Q: What does PBE give for Co$_3$ZrB$_2$ (P6/mmm, no. 191)?
A: The ρ$_{calc}$ is 7.75 g/cm³, the decomposition energy ΔE$_d$ (compound minus competing phases) is 11 meV atom⁻¹, the E$_{coh}$ is 6.20 eV/atom and the density of states at the Fermi level is 0.57 per eV per atom.

Task: estimate the r2SCAN result for TiFeTe$_2$ (P$\bar{3}$m1, no. 164).
Answer: ρ$_{calc}$ 6.64 g/cm³, E$_{coh}$ 3.86 eV/atom and density of states at the Fermi level 0.434 per eV per atom

Task: estimate the r2SCAN result for CuNa$_2$O$_2$ (Immm, no. 71).
Answer: ρ$_{calc}$ 3.64 g/cm³ and E$_{coh}$ 3.57 eV/atom

Task: estimate the r2SCAN result for defect chalcopyrite Al$_2$HgTe$_4$.
Answer: ρ$_{calc}$ 5.51 g/cm³, decomposition energy ΔE$_d$ (compound minus competing phases) -24 meV atom⁻¹ and E$_{coh}$ 2.87 eV/atom
Experiment gives Al2HgTe4 (I-4) a density of 5.81 g/cm³ (defect chalcopyrite (uncertain)).

Task: estimate the r2SCAN+rVV10 result for UK$_2$O$_4$ (I4/mmm, no. 139).
Answer: ρ$_{calc}$ 5.15 g/cm³, decomposition energy ΔE$_d$ (compound minus competing phases) -62 meV atom⁻¹ and E$_{coh}$ 5.62 eV/atom

Q: What does r2SCAN+U give for Mn$_7$O$_6$Br$_2$ (P$\bar{4}$m2, no. 115)?
A: The ρ$_{calc}$ is 4.38 g/cm³ and the decomposition energy ΔE$_d$ (compound minus competing phases) is 53 meV atom⁻¹.

Q: What does r2SCAN give for cubic GaRuMn$_2$?
A: The ρ$_{calc}$ is 8.40 g/cm³, the decomposition energy ΔE$_d$ (compound minus competing phases) is -41 meV atom⁻¹, the E$_{coh}$ is 4.19 eV/atom and the density of states at the Fermi level is 0.34 per eV per atom.

Task: estimate the r2SCAN+rVV10 result for VKSe$_2$ (Immm, no. 71).
Answer: ρ$_{calc}$ 3.54 g/cm³, decomposition energy ΔE$_d$ (compound minus competing phases) 100 meV atom⁻¹ and E$_{coh}$ 3.91 eV/atom